Calculations on a van der Waals stack of 3 MoS2 monolayers in an AbA–CaC–AbA arrangement (bottom-up stacking notation, uppercase anions) with optB86b-vdW (remark: not checked against measurements) yield a cell parameter a (kept at the isolated-layer value) of 3.161 Å, an interlayer binding energy per interface of 25.17 meV Å⁻², an electrostatic potential step Δφ across the slab (vacuum above minus below) of 0.0 mV and a 2D sheet polarization normal to the plane (positive toward the top) of 0.000 pC/m.